Within r²SCAN, Ga₃Ru₂Ni (P4/mmm) is found to have a perceptual lightness L* of 73, an a* value of -3, a b* coordinate in CIELAB colour space of 3 and a CIELAB chroma C* of 4. Within r²SCAN, Hf2GaAl5 (Pbam) is found to have a perceptual lightness L* of 74, an a* value of 3, a b* coordinate in CIELAB colour space of -4 and a CIELAB chroma C* of 5. Within r²SCAN, ZnPtRuHf (F4̄3m) is found to have a perceptual lightness L* of 72, an a* value of 4, a b* coordinate in CIELAB colour space of 2 and a CIELAB chroma C* of 4. Within r²SCAN, Pd₂SrGeSb (P4/nmm) is found to have a perceptual lightness L* of 83, an a* value of -6, a b* coordinate in CIELAB colour space of 28 and a CIELAB chroma C* of 29. Within r²SCAN, PdWTi₂ (P4/mmm) is found to have a perceptual lightness L* of 85, an a* value of -3, a b* coordinate in CIELAB colour space of 6 and a CIELAB chroma C* of 7. Within r²SCAN, Sc4SiAsS2 (P2/m) is found to have a perceptual lightness L* of 69, an a* value of 0.00, a b* coordinate in CIELAB colour space of 5 and a CIELAB chroma C* of 5. ThCu2Sn2 (P4/nmm) was studied in r²SCAN, where its perceptual lightness L* equals 79, its a* value equals -1, its b* coordinate in CIELAB colour space equals 2 and its CIELAB chroma C* equals 2. Y6PdAs2Se3 (C2/m) was studied in r²SCAN, where its perceptual lightness L* equals 55, its a* value equals -3, its b* coordinate in CIELAB colour space equals -5 and its CIELAB chroma C* equals 6. ScZrAs2 (R-3m) was studied in r²SCAN, where its perceptual lightness L* equals 68, its a* value equals -3, its b* coordinate in CIELAB colour space equals -3 and its CIELAB chroma C* equals 4. Zn₂Ag₅Sr₅ (C2/m) was studied in r²SCAN, where its perceptual lightness L* equals 85, its a* value equals 0.00, its b* coordinate in CIELAB colour space equals 3 and its CIELAB chroma C* equals 3. Within r²SCAN, Au₂Pd₂Ba₃Ge₄ (Immm) is found to have a perceptual lightness L* of 74, an a* value of 4, a b* coordinate in CIELAB colour space of 14 and a CIELAB chroma C* of 14. Within r²SCAN, In₆NiY (P4/mmm) is found to have a perceptual lightness L* of 85, an a* value of 0.00, a b* coordinate in CIELAB colour space of -1 and a CIELAB chroma C* of 1.